Simulation summary

CaTiPt2Sn [I-4m2] / HSE06 / average volume per atom: 20.6 Å^3/atom